DFT results

When Ag3Ge5P6 [I-43m] is calculated with r²SCAN, the ωLO,max is 389 cm⁻¹.
When SrAgBiS3 (strontium silver bismuth sulfide) [P2_1/m] is calculated with r2SCAN and r2SCAN+rVV10, the ωLO,max is 274 cm⁻¹.
We ran r²SCAN on Ca2AlNbO6 (calcium aluminum niobium oxide) [P2_1/c] and found that its ωLO,max is 798 cm⁻¹.
When Ca6CoN5 (calcium cobalt nitride) [P6_3/mcm] is calculated with r2SCAN and HSE06, the ωLO,max is 714 cm⁻¹.
When La2CoRuO6 [P21/c] is calculated with r2SCAN+U and HSE06, the ωLO,max is 700 cm⁻¹.
When Ba5P2O2 [Ima2] is calculated with r2SCAN and r2SCAN+rVV10, the ωLO,max is 392 cm⁻¹.
We ran r2SCAN and HSE06 on SrAgF6 (strontium silver fluoride) [P-1] and found that its ωLO,max is 621 cm⁻¹.
We ran r2SCAN and r2SCAN+rVV10 on Tl2Sn2S3 (thallium tin sulfide) [C2/c] and found that its ωLO,max is 300 cm⁻¹.
We ran r2SCAN and HSE06 on MgRuF6 (magnesium ruthenium fluoride) [R-3] and found that its ωLO,max is 701 cm⁻¹.
When MnAl2WO8 (manganese aluminum tungsten oxide) [Cmmm] is calculated with r2SCAN+U and HSE06, the ωLO,max is 892 cm⁻¹.
When LaTaN3 (lanthanum tantalum nitride) [Cm] is calculated with r²SCAN, the ωLO,max is 869 cm⁻¹.
We ran r²SCAN on RuSbAs [Pmn2_1] and found that its ωLO,max is 294 cm⁻¹.
When Y(SeO3)F [P21/c] is calculated with r²SCAN, the ωLO,max is 872 cm⁻¹.
When In2GeTe6 [C2/c] is calculated with r2SCAN and r2SCAN+rVV10, the ωLO,max is 242 cm⁻¹.
When MgIn2Te4 [P-42m] is calculated with r2SCAN and r2SCAN+rVV10, the ωLO,max is 275 cm⁻¹.
When KMnCl3 (potassium manganese chloride) [P4/mbm] is calculated with r2SCAN+U and HSE06, the ωLO,max is 292 cm⁻¹.
When ordered MoSe0.5S1.5 [P-6m2] is calculated with r2SCAN and r2SCAN+rVV10, the ωLO,max is 468 cm⁻¹.
We ran r2SCAN+U+rVV10 and HSE06 on Mn4SiO4(TeO3)Cl2 [P2_1/m] and found that its ωLO,max is 983 cm⁻¹.
We ran r2SCAN and r2SCAN+rVV10 on hydrophilite (CaCl2) and found that its ωLO,max is 325 cm⁻¹.
We ran r2SCAN and HSE06 on Ag2Cr2GeS6 [C2/m] and found that its ωLO,max is 413 cm⁻¹.
When SrCrO4 [P21/c] is calculated with r²SCAN, the ωLO,max is 1016 cm⁻¹.
We ran r²SCAN on Sr2Ti3O8 (strontium titanium oxide) [C2/m] and found that its ωLO,max is 744 cm⁻¹.
We ran r2SCAN and r2SCAN+rVV10 on Cu(C4H4N2)(SCN) [P2_1] and found that its ωLO,max is 3210 cm⁻¹.
When beta-Mg2P2O7 is calculated with r²SCAN, the ωLO,max is 1244 cm⁻¹.